Simulation summary

crystal  space group  system  observed  functional  remark  result
Pd7 Te1  Fm3̄m  -  -  DFT (PBEsol)  -  magnetic moment 0.00 μB/atom
Ca3Ag3GeP2  P-62m  -  -  DFT (r2SCAN)  -  magnetic moment 0.00 μB/atom
Eu5 S12 Zr3  P6̄2m  -  -  DFT (r2SCAN)  the magnetic order is undecided  largest atomic moment 6.62 μB; magnetisation 0.83 T; size of the spin polarisation at Fermi level 100 %; lead of parallel spins over the best other order 2 meV per magnetic atom
Ba3Cd2In3  Cmcm  -  -  r2SCAN+rVV10  -  bulk modulus 31 GPa
Cd1 Co1 Dy1  Cmcm  -  -  DFT (r2SCAN)  -  density 8.98 g/cm³; energy above competing phases 19 meV/atom; states at Fermi level 0.37 per eV per atom
calcium tungsten oxide  P2/c  -  CaWO4 (scheelite, I41/a): density 6.1 g/cm³ (single crystal)  DFT (r2SCAN)  -  density 6.25 g/cm³; energy above competing phases 29 meV/atom; cohesive energy 6.40 eV/atom
Ga1 Mn7 N2  Fm3̄m  -  -  DFT (r2SCAN)  -  formation energy -0.35 eV/atom
(0001) O12 Te1 Y6 surface  R3̄  -  -  the study of adsorption in HSE06+D4 (starting from r2SCAN's structures)  -  adsorption energy of H by HSE06+D4 0.316 eV
Al1 Ge1 O2  R3̄m  -  -  DFT (r2SCAN)  -  density 5.04 g/cm³; energy above competing phases 173 meV/atom; cohesive energy 5.53 eV/atom; states at Fermi level 0.09 per eV per atom
Ag1 Al1 Cd1 Te3  Cm  V_{Cd}×  -  r2SCAN+rVV10  -  change of the net moment by a vacancy 0.00 μB
Bi1 Pd9 Ti2  P4/mmm  temperature: 1200  -  PET-MAD  -  difference between the largest and the smallest expansion along the cell's axes, from 300 K to 1200 K, in dynamics under a universal potential 1.7 10⁻⁶/K
(301) Ag1 Cd1 Ga1 Te3 surface  C222₁  -  -  r2SCAN+rVV10  -  surface energy 0.43 J/m2